First-principles data

ZnMgHg₂Cd₄Te₈ (space group P1, triclinic) by DFT-HSE06 → Cd₂HgZnTe₄–Cd₂HgMgTe₄ mixing energy (Cm endmembers as reference) 0.563 meV atom⁻¹